First-principles data

formula, symmetry, case, functional, remark, result, measured
monoclinic HfNb3N4, "C2/c, no. 15", -, PET-OMat-S (machine-learned potential), -, compression modulus 304 GPa, -
monoclinic HfTiMo2Si8, "Pm, no. 6", +0.8% biaxial strain in the (100) plane, r2SCAN meta-GGA, -, mean atomic volume 14.9 Å³ per atom, -
orthorhombic Pb2HfTiO6, "Pmm2, no. 25", -, LAK, doubtful: it includes the strain energy of another functional's geometry, enthalpy of formation -2.81 eV per atom, -
monoclinic Nb2TiCrN4, "P2/m, no. 10", -, DFT (PBE), -, density of states N(E) averaged over approximately E_F ± 0.4 eV 0.527 states/eV per atom; maximum local spin moment 2.020 μB, -
CaF2, Fm-3m, +0.75% uniaxial strain along [110], GW (G0W0 from PBE), -, calculated band gap 10.50 eV, "unstrained CaF2 (fluorite, Fm-3m): band gap = 12.2 eV (low temperature)"
orthorhombic SnWS4, "Imma, no. 74", +1% biaxial strain in the (001) plane, DFT (PBE), -, longest S–neighbour distance in the first coordination sphere 2.696 Å; lattice strain Δd/d_0 of the (001) planes -0.640 %, -
CuAu-ordered Ga2PAs, P-4m2, -, DFT (PBEsol), -, mean atomic volume 21.3 Å³ per atom, -
SnHgTeSe, -, "2D slab, -1.5% uniaxial strain in its plane, at right angles to a shortest lattice vector", DFT (PBE), "doubtful: the k-mesh, or the interpolation on it, may be too coarse", density of states N(E) averaged over approximately E_F ± 0.2 eV 0.424 states/eV per atom, -
orthorhombic CoMo3, "Immm, no. 71", -, SevenNet-l3i5 (machine-learned potential), not the ground state; without LO-TO splitting, highest-frequency Γ mode without LO–TO splitting 222 cm-1, -
tetragonal Sr2AsH, "P4/mmm, no. 123", -, DFT (PBE), doubtful, density of states N(E) averaged over approximately E_F ± 0.2 eV 0.041 states/eV per atom, -
monoclinic HfMoO5, "C2/m, no. 12", -, DFT (PBEsol), -, a 7.709 Å; unit-cell edge length b 7.731 Å; c-axis lattice parameter 6.925 Å; D_calc 5.976 g/cm^3; nearest-neighbor distance averaged over all atoms 1.875 Å; β (conventional cell) 107.4 deg, -
cubic MgAg2Au, "Fm-3m, no. 225", -, PET-OMAD-S (machine-learned potential), -, mean atomic volume 17.0 Å³ per atom, -
tetragonal HfZr2NbO8, "P-4m2, no. 115", -, DFT (PBE), -, mean atomic volume 11.3 Å³ per atom, -
WSeS, -, sheet, DFT (PBE), -, enthalpy of formation -0.69 eV per atom, -
monoclinic InAlGa2As2Sb2, "Pm, no. 6", -, PBE+D3(BJ)+SOC, doubtful: it includes the strain energy of another functional's geometry, enthalpy of formation -0.15 eV per atom, -
monoclinic AuTeI, "P21/c, no. 14", -3% biaxial strain in the (010) plane, SevenNet-l3i5+D3(BJ) (machine-learned potential), doubtful: it relaxed to a cell whose proportions differ from the given one's by over 8%, ΔE vs. the undeformed cell 5.971 meV per atom; mean in-plane normal stress in the tension-positive convention -1.122 GPa, -